Calculated properties

TiSi2 (Fddd), Sn-for-Si substitution, lattice parameters ordered a < b < c / GGA-PBEsol (remark: not checked against measurements) / formation energy relative to that of Sn's most stable site (extreme Ti-rich limit, where a native defect costs no energy) 0.00 eV / formation energy relative to that of Sn's most stable site (extreme Si-rich limit, where a native defect costs no energy) 1.09 eV / formation energy relative to that of Sn's most stable site (chemical potentials midway between their two extremes) 0.00 eV
CoSi (P2_13), Sn-for-Co substitution / GGA-PBEsol (remark: not checked against measurements; may not be converged with the cell's size) / formation energy relative to that of Sn's most stable site (extreme Co-rich limit, where a native defect costs no energy) 4.94 eV / formation energy relative to that of Sn's most stable site (extreme Si-rich limit, where a native defect costs no energy) 0.86 eV / formation energy relative to that of Sn's most stable site (chemical potentials midway between their two extremes) 2.90 eV
NiSi (Pnma), Sn-for-Ni substitution / r²SCAN (remark: not checked against measurements) / formation energy relative to that of Sn's most stable site (extreme Ni-rich limit, where a native defect costs no energy) 4.46 eV / formation energy relative to that of Sn's most stable site (extreme Si-rich limit, where a native defect costs no energy) 0.25 eV / formation energy relative to that of Sn's most stable site (chemical potentials midway between their two extremes) 2.35 eV
NiAl (Pm-3m), Sn-for-Ni substitution / r²SCAN (remark: not checked against measurements; may not be converged with the cell's size) / formation energy relative to that of Sn's most stable site (extreme Ni-rich limit, where a native defect costs no energy) 3.20 eV / formation energy relative to that of Sn's most stable site (extreme Al-rich limit, where a native defect costs no energy) 1.15 eV / formation energy relative to that of Sn's most stable site (chemical potentials midway between their two extremes) 2.17 eV